rev-vdW-DF2 run on (101) surface of α-cristobalite SiO2 with 4.9 Q³ silanols/nm², band of the O-H stretch of weakly hydrogen-bonded OH bonded to Hf and Si (one mode per cell) at the reacting site after the step Si-O-H* + HfCl4 → Si-O-HfCl3* + HCl (earlier: SiCl4 binds at O-H and loses Cl as HCl, then H2O replaces the grafted group's Cl with OH, releasing HCl (three times)), 1.6 nm² per periodic cell (remark: not checked against measurements; the product may have lower forms) finished: I_IR per cell (E ⊥ surface) = 71 km/mol